At the PBEsol+SOC level, tetragonal Ba2MnO2S4U (I4/mmm) (remark: doubtful: the cell and its end members may not have kept one structure) shows a formation energy referenced to the Fm-3m phases of Ba2UMnO6 and Ba2UMnS6 of -49.63 meV/atom.
At the PBEsol level, tetragonal Ba2MnOS5U (I4mm) (remark: doubtful: the cell and its end members may not have kept one structure) shows a formation energy referenced to the Fm-3m phases of Ba2UMnO6 and Ba2UMnS6 of -7.484 meV/atom.
According to r2SCAN, tetragonal Ba2MnO4S2U (I4/mmm) (remark: doubtful: the cell and its end members may not have kept one structure) has a formation energy referenced to the Fm-3m phases of Ba2UMnO6 and Ba2UMnS6 of 52.22 meV/atom.